Crystal	Symmetry	Method	Conduction-band effective mass [mₑ]
cubic NaMoAl₂F₆	Fm3̄m, cubic	r²SCAN+rVV10	0.48